DFT results

crystal & case & functional & remark & work function change upon coating (vacuum level shift, no band bending) [eV] \\
\hline
bare SnO$_2$(110) in the rutile structure & ordered monolayer of the carboxylic acid C12H25NO2 (R-COOH → RCOO* + H*, R = 11-aminoundecyl, H* on a surface anion), molecules packed at 3.11 per nm², 2 to a cell & r2SCAN+rVV10 on rev-vdW-DF2 geometries & this kind of calculation missed its lab check; sensitive to the slab's thickness; such changes were mostly too negative & -2.56 \\